Computed values

α-cristobalite SiO2(101) with 4.9 single silanols per nm², etch step (*O)3Si(CH3) + HF(g) → (*O)2SiF(CH3) + *OH (HF breaking the Si-O back bond), 1.63 nm² cell by transition-state theory on HSE06-D3(BJ)//r²SCAN+rVV10 (remark: r2SCAN+rVV10 missed its lab check on barriers) → log10 of the rate of crossing the barrier in s⁻¹ (from the gas at 1 Torr, per free site, 25 °C) -15.7, log10 of the rate of crossing the barrier in s⁻¹ (from the gas at 1 Torr, per free site, 250 °C) -8.0, log10 of the rate of crossing the barrier in s⁻¹ (from the gas at 1 Torr, per free site, 600 °C) -3.8, log10 of the rate constant of crossing the barrier in s⁻¹ (from the adsorbed state, 25 °C) -14.7, log10 of the rate constant of crossing the barrier in s⁻¹ (from the adsorbed state, 250 °C) -3.1, log10 of the rate constant of crossing the barrier in s⁻¹ (from the adsorbed state, 600 °C) 3.0
SiMe3(NMe2) adsorbed on bare GaAs(110), coverage 0.74 per nm², intact by r²SCAN+rVV10 → deformation energy of the surface 0.43 eV, deformation energy of the adsorbate 0.27 eV, interaction energy of the deformed adsorbate and surface -1.76 eV, nonlocal dispersion term of the adsorption energy -0.48 eV
low-density amorphous InGaZnO4 (5.24 g/cm³), In atom (neighbours O at 2.16, 2.21, 2.30, 2.30 and 2.46 Å; nearest metal Zn at 3.11 Å; 2.21 Å from the defect) with the most spin in its sphere at an O vacancy (charge +1; the missing O was bonded to 1 In and 2 Zn; nearest metals Zn at 2.1 Å, Zn at 2.2 Å, In at 2.2 Å, Zn at 3.5 Å and In at 5.0 Å) by DFT (r2SCAN) (remark: a learned potential made the glass; this form is never the stable one in HSE06) → net s spin on the atom (in its PAW sphere) 0.125 electrons, net p spin on the atom (in its PAW sphere) 0.056 electrons, net d spin on the atom (in its PAW sphere) 0.004 electrons
wurtzite AlN:O with 6.25% anion-site substitution and 2.08% of cation sites vacant for charge compensation, epitaxial (0001) film, in-plane biaxial strain of -2%, Al47N45O3 supercell by DFT-PBEsol (remark: the same calculation in r2SCAN+rVV10 missed its lab check) → electromechanical coupling kt² 4.2 %
amorphous In-Zn oxide (In:Zn = 2:1), O atom (neighbours In at 2.12 Å (which has 5 O), In at 2.13 Å (3 O), Zn at 2.19 Å (5 O), In at 2.23 Å (6 O); 2.92 Å from the defect) at an O vacancy holding one H (charge 0; as H on metal; the missing O was bonded to 3 In; nearest metals In at 1.7 Å, Zn at 2.4 Å, In at 2.5 Å, Zn at 2.5 Å and Zn at 3.2 Å) by DFT (r2SCAN) (remark: a learned potential made the glass; the structure isn't a minimum in HSE06; it may ionize in a larger cell; this form is never the stable one in HSE06) → net s spin on the atom (in its PAW sphere) 0.003 electrons, net p spin on the atom (in its PAW sphere) 0.036 electrons
electron-induced dipolar dissociation of gaseous MoClBr3 into Br⁻ and MoClBr2⁺ by B2GP-PLYP-D3(BJ)//ωB97X-D3(BJ) (remark: not checked against measurements) → thermochemical threshold energy at 0 K 8.37 eV
an extra Sn atom in amorphous Ru37Ta37N26, relaxed from the largest voids, mean over sites by PBEsol on r²SCAN geometries (remark: not checked against measurements; a learned potential made the glass) → solution energy (against bulk Sn) 1.53 eV
am-HfO2 with a surface OH concentration of 6.7 per nm², C atom (bonded to 3 H and Al; 0.2 Å below the adsorbate-free surface's top heavy atom) of intact adsorbed AlMe2(OiPr), coverage 0.84 × 10¹⁴ cm⁻² by HSE06 ΔSCF on r²SCAN+rVV10 geometries (remark: not checked against measurements; one small patch, and a learned potential made the glass) → core-level C 1s binding-energy shift (relative to C bonded to 3 H and Al in gaseous AlMe2(OiPr)) -1.77 eV
isolated neutral Y–Xe atom pair, lowest electronic state obtained, classical binary collision, repulsive part of the potential only, energy in the centre-of-mass frame by scalar-relativistic LDA (remark: not checked against measurements) → momentum-transfer cross section (at 100 eV) 5.99 Å², momentum-transfer cross section (at 300 eV) 3.60 Å², momentum-transfer cross section (at 1000 eV) 1.91 Å², momentum-transfer cross section (at 3000 eV) 1.02 Å²
loss of one H atom from adsorbed NH2NH to the Hf/N-terminated HfN(100) surface, leaving NHNH* and H* by harmonic transition-state theory on optB88-vdW//rev-vdW-DF2 (remark: the same calculation in rev-vdW-DF2 missed its lab check on barriers; the program warned about an electronic state) → log10 of the forward rate constant in s⁻¹ (200 °C) 3.8, log10 of the forward rate constant in s⁻¹ (300 °C) 5.3, log10 of the forward rate constant in s⁻¹ (400 °C) 6.4, log10 of the backward rate constant in s⁻¹ (300 °C, per site at unit coverages) 0.2
hydroxyl-terminated α-Al2O3(0001) (15.3 μ-OH/nm²), band of the bend of OH bonded to two Al (the 3rd highest in wavenumber of 4 such; 2 modes per cell) at the reacting site before the step O-H* + SiMe3Cl → O-SiMe3* + HCl, in-plane cell area of 1.4 nm² by r²SCAN+rVV10 (remark: not checked against measurements; less sure, as it couples to atoms that were held) → infrared intensity (per cell, field normal to the surface) 4.2 km/mol
reaction 3 RuSi(s) + RuH2(PF3)4(g) → 4 RuP(s) + 3 SiF4(g) + H2(g) by optB88-vdW//rev-vdW-DF2 (remark: this method missed its lab check, putting depositions too far uphill) → electronic reaction energy -9.21 eV, reaction free energy with each gas at 1 bar (200 °C) -11.27 eV, reaction free energy with each gas at 1 bar (300 °C) -11.66 eV, reaction free energy with each gas at 1 bar (400 °C) -12.05 eV